Calculated properties

PtZrSe2Te2 in P3m1, No. 156
functional: r2SCAN+D3(BJ)
a-axis length: 3.869 Å
lattice parameter c: 11.90 Å
density: 7.527 g/cm³
average distance from each atom to its closest neighbor: 2.678 Å
minimum first-shell coordination distance d_min of Se: 2.573 Å
distance from Se to its farthest first-shell neighbor: 2.694 Å

CaCuP in P63/mmc
functional: DFT (PBEsol)
remark: doubtful: the average over energy may be far from the value at the Fermi level itself, and can even change the other way
DOS within ~0.2 eV of E_F: 0.157 states/eV per atom

PtSrP2 in P2/m, No. 10, in the unit cell of SrPtAs2
functional: DFT (r2SCAN)
lowest zone-centre optic mode frequency (negative when imaginary): 78.19 cm^-1

MgNbVO2F8 in Cm
functional: HSE06+D3(BJ)
remark: without LO-TO splitting
highest Γ-point phonon frequency: 1178 cm^-1